Computed values

* t-ZrO₂ (110) slab in vacuum (P42/nmc, 6 cation layers), planes indexed using lattice constants 3.6, 3.6, 5.2 Å, after adsorption of 1 HF on each face of the 26 Å² cell: one-shot HSE06 on r2SCAN+rVV10 orbitals and geometries (remark: not checked against measurements) E(parent bulk) − E(monoclinic P21/c bulk) 96.6 meV per cation